Computed values

Formula, Space group, System, Method, Remark, Result
Mn₂CrGeN, I4/mcm, -, MACE-MPA-0 (machine-learned potential), doubtful, Hill shear modulus 70.26 GPa; isotropic Young's modulus in the Voigt–Reuss–Hill (VRH) scheme 177.7 GPa; elastic stiffness constant C11 226.3 GPa; elastic stiffness constant C12 70.92 GPa; elastic stiffness constant C13 61.11 GPa; elastic stiffness constant C33 299.7 GPa
RuNiAl₁₂, Amm2, "neutral vacancy on the aluminum sublattice (next to 9 Al and 2 Ni), 28-atom supercell, referenced to the pure elements", hybrid DFT (HSE06), doubtful: it includes the strain energy of another functional's geometry, ΔEf 0.0 eV
Hf₅Ti₃C₈, P1, "neutral vacancy on the carbon sublattice (site 7 of 8), 48-atom supercell, referenced to the pure elements", r2SCAN+SOC, doubtful: it includes the strain energy of another functional's geometry, ΔEf 1.0 eV
Sn₃Ge₂Se₁₀, C2/m, "ultrathin sheet, layer count 2", rVV10, -, electron affinity 5.9 eV